According to r²SCAN, orthorhombic CoNiP4 in P2_12_12, no. 18 (spin-orbit: if heavy) has a r2SCAN square-wire resistivity ρ (w = 8 nm, T = 300 K, any SOC correction included) of 67.4 μΩ cm.
According to r²SCAN, hexagonal Ti4InC3 in P6_3/mmc, no. 194 (spin-orbit: if heavy) has a r2SCAN square-wire resistivity ρ (w = 8 nm, T = 300 K, any SOC correction included) of 28.7 μΩ cm.
At the r²SCAN level, orthorhombic Ti4AlSiN2 in Pmmn, no. 59 (spin-orbit: if heavy) shows a r2SCAN square-wire resistivity ρ (w = 8 nm, T = 300 K, any SOC correction included) of 23.6 μΩ cm.
At the r²SCAN level, GeB5As4 in I-4 (spin-orbit: if heavy) shows a r2SCAN square-wire resistivity ρ (w = 8 nm, T = 300 K, any SOC correction included) of 40.5 μΩ cm.
According to r²SCAN, tetragonal ZrSiS in P4/nmm, no. 129 (spin-orbit: if heavy) has a r2SCAN square-wire resistivity ρ (w = 8 nm, T = 300 K, any SOC correction included) of 60.2 μΩ cm.
At the r²SCAN level, MgRhIn in Fdd2 shows a r2SCAN square-wire resistivity ρ (w = 8 nm, T = 300 K, any SOC correction included) of 46.5 μΩ cm, a Drude relaxation time at 300 K of 22.1 fs, a ρph(77 K) from Ziman's formula (r2SCAN, with any SOC correction) of 4.14 μΩ cm, a Drude plasma frequency calculated with r2SCAN of 3.09 eV, a (1/ρ)(dρ/dT) of the phonon-limited resistivity at 300 K in r2SCAN with any SOC correction of 0.356 % per K and a ρ_max/ρ_min over directions (r2SCAN, SOC-corrected where applicable) of 2.17.
According to r²SCAN, LiPd2Ag2 in P63/mmc (spin-orbit: if heavy) has a r2SCAN square-wire resistivity ρ (w = 8 nm, T = 300 K, any SOC correction included) of 8.3 μΩ cm.
At the r²SCAN level, trigonal Sc4MgB4ON2 in P-3m1, no. 164 shows a r2SCAN square-wire resistivity ρ (w = 8 nm, T = 300 K, any SOC correction included) of 35.6 μΩ cm, a τ_Drude (300 K, r2SCAN, SOC-corrected where applicable) of 20.2 fs, a ρph(77 K) from Ziman's formula (r2SCAN, with any SOC correction) of 0.69 μΩ cm, a Drude plasma frequency from r2SCAN, SOC-corrected where applicable of 3.37 eV, a (1/ρ)(dρ/dT) of the phonon-limited resistivity at 300 K in r2SCAN with any SOC correction of 0.534 % per K and a resistivity anisotropy ρ_max/ρ_min of 3.17.